Within r2SCAN shifted to the HSE06 gap, Ba3Al2HfO8 in P-3m1 is found to have an ordinary refractive index at 589 nm of 1.88 and a real part of the refractive index for E ∥ c at 589 nm of 1.92.